Computed values

## clean monoclinic HfO2(001) surface, surface Hf atom (bonded to 4 O and 2 H, and to Si of the adsorbate; 0.8 Å below the adsorbate-free surface's top heavy atom) beside intact adsorbed Si2H6, adsorbate coverage of 0.95 per nm²
HSE06 ΔSCF on r2SCAN+rVV10 geometries results
remark: its lab check passed, but had no case like this; the surface is metastable, as it has a lower form; its calibration, in a metal, may not carry over; at best metastable, as a reacted form is lower; a bond of the surface opens; less sure for a transition metal in a compound
EB(Hf 4f7/2) (adsorbate-free surface E_vac = 0, calibrated to one experimental line): 21.92 eV